Task: estimate the transition-state theory on r2SCAN+rVV10 result for bis(tert-butylimido)bis(dimethylamido)molybdenum adsorbed on a full inhibitor layer of butanethiol (bound by BuSH → C4H9S* + ½ H2; 5.6 per nm²), less one molecule per cell, on bare TiN(100) (1.78 nm² cell, gas at 10 Pa) (remark: not checked against measurements; its electronic state is in doubt; the reference layer relaxed to a lower form; with estimated vibrations).
Answer: log10(equilibrium coverage) of the molecularly adsorbed species at 250 °C, as a fraction of sites and with reactions neglected -9.7

Task: estimate the transition-state theory on HSE06-D3(BJ)//r2SCAN+rVV10 result for RuO4 adsorbed on a full inhibitor layer of HCOOH (bound by HCOOH + OH* → CHO2* + H2O; 4.1 per nm²) on OH-terminated amorphous SiO2 (4.1 OH nm⁻²) (cell footprint 1.45 nm², gas pressure set to 10 Pa) (remark: not checked against measurements; one patch of a glass that a learned potential made; the slab has a lower form; with estimated vibrations).
Answer: log10(equilibrium coverage) of the molecularly adsorbed species at 250 °C, as a fraction of sites and with reactions neglected -5.5

Task: estimate the transition-state theory on r2SCAN+rVV10 result for NH3 adsorbed on clean ruthenium (0001) surface (cell footprint 1.01 nm², gas pressure set to 10 Pa).
Answer: log10(equilibrium coverage) of the molecularly adsorbed species at 250 °C, as a fraction of sites and with reactions neglected -0.1

Task: estimate the transition-state theory on rev-vdW-DF2//r2SCAN+rVV10 result for bis(acetylacetonato)dioxomolybdenum adsorbed on a full inhibitor layer of aniline (bound by aniline → C6H6N* + ½ H2; 2.0 per nm²) on clean tungsten (110) surface (cell footprint 1.48 nm², gas pressure set to 10 Pa) (remark: not checked against measurements; with estimated vibrations).
Answer: log10(equilibrium coverage) of the molecularly adsorbed species at 250 °C, as a fraction of sites and with reactions neglected 0.0

Task: estimate the transition-state theory on rev-vdW-DF2//r2SCAN+rVV10 result for tetrakis(ethylmethylamido)hafnium adsorbed on β-Si3N4(0001) with 6.0 OH and 6.0 NH per nm² (1.50 nm² cell, gas at 10 Pa) (remark: not checked against measurements; the slab has a lower form).
Answer: log10(equilibrium coverage) of the molecularly adsorbed species at 250 °C, as a fraction of sites and with reactions neglected -7.4

Task: estimate the transition-state theory on rev-vdW-DF2//r2SCAN+rVV10 result for RuO4 adsorbed on a full inhibitor layer of methanesulfonic acid (bound by MeSO3H → CH3SO3* + ½ H2; 5.4 per nm²) on clean copper (111) surface (cell footprint 1.48 nm², gas pressure set to 10 Pa) (remark: not checked against measurements; the adsorbed precursor has a lower state, perhaps behind a barrier; the adsorbed precursor is ionized, so this holds only at about one per cell; the inhibitors move aside, over an unknown barrier; the reference layer relaxed to a lower form; with estimated vibrations).
Answer: log10(equilibrium coverage) of the molecularly adsorbed species at 250 °C, as a fraction of sites and with reactions neglected -6.5

Q: What does transition-state theory on ωB97M-V//r2SCAN+rVV10 give for bis(ethylcyclopentadienyl)ruthenium adsorbed on amorphous HfO2 with 6.7 OH per nm² (1.19 nm² cell, gas at 10 Pa) (remark: not checked against measurements; crowded by its periodic images; one patch of a glass that a learned potential made)?
A: The log10(equilibrium coverage) of the molecularly adsorbed species at 250 °C, as a fraction of sites and with reactions neglected is -0.3.